Calculated properties

K2NaSb in P6_3/mmc, interstitial hydrogen by r²SCAN, against HSE06's band edges → defect's donor level, below the conduction-band bottom 0.45 eV, interstitial hydrogen's acceptor level above the valence-band top 0.50 eV, defect's deepest level, from the nearer band edge 0.45 eV
LiGaSnS4 in I-4 by r²SCAN+rVV10 → density 3.36 g/cm³, energy above competing phases 45 meV/atom, cohesive energy 3.78 eV/atom
MgZn3Te4 in Pnma by r²SCAN+rVV10 → energy of formation -0.6 eV/atom
Pt3Au/Pt(111), 400 °C, 100 Pa by RPBE (remark: counted from water less hydrogen) → energy of adsorbed O 1.47 eV
Cs2LiIr3Ga4 in I4/mmm by PBE → density 6.72 g/cm³, energy above competing phases 145 meV/atom, cohesive energy 3.76 eV/atom, states at Fermi level 0.36 per eV per atom
LaNiAs in P-6m2 by PBE → volume 21 Å³/atom
K3Cu3As2 in R-3m by r²SCAN+rVV10 → density 3.99 g/cm³, energy above competing phases -6 meV/atom, cohesive energy 3.04 eV/atom
Ba4GeAs4 in P-43n by HSE06 → theoretical least direct gap 1.47 eV
V3GeC in Cmcm by r2SCAN → density 6.63 g/cm³, energy above competing phases -3 meV/atom, cohesive energy 5.64 eV/atom, states at Fermi level 0.55 per eV per atom
Si2O3Cl2 in C2 by optB86b-vdW → density 1.93 g/cm³, energy above competing phases 33 meV/atom
RbSiHS in P21/m by HSE06 → theoretical band gap 2.0 eV
vacancy-ordered double perovskite Rb2ZrI6 in Fm-3m by r²SCAN+rVV10 → volume 42 Å³/atom
NbSeS in R3m, NSP calculation by PBE → energy of formation -1.0 eV/atom
Cs2Na3InO4 in Ibam by r2SCAN → density 4.34 g/cm³, energy above competing phases 45 meV/atom, cohesive energy 3.32 eV/atom
Tm2SiO5 (thulium oxyorthosilicate) in P2_1/c by r2SCAN (remark: 4f moments left out) → net moment 0.0 μB/atom
PbSi2O5 in Pmn21 by r2SCAN → volume 15 Å³/atom